Calculated properties

Formula & Symmetry & Method & Formation energy from the elements [eV per atom] & measured \\
\hline
fluorite TiO2 & Fm-3m & hybrid DFT (HSE06) & -2.94 & TiO2 (phase not stated): formation enthalpy -944 kJ/mol (298 K) \\
YPd2Mg3 & P6/mmm & optB86b-vdW & -0.53 & - \\
CdIn2O4 & P-42m & DFT (r2SCAN) & -1.40 & - \\
monoclinic Mg$_2$PbS$_4$Zn & Pm & DFT (LDA) & -1.01 & - \\
orthorhombic Co$_7$Fe & Cmmm & DFT (r2SCAN) & -0.04 & - \\
tetragonal Co$_2$CrS$_4$ & I$\bar{4}$2m & rev-vdW-DF2 & -0.58 & - \\
rhombohedral Be$_4$Mg$_3$S$_3$Te$_4$ & R3m & PET-OMat-S (machine-learned potential) & -0.68 & - \\
MgY3Ga2 & P4/mmm & PET-MAD-S 1.6 (machine-learned potential) & -0.50 & - \\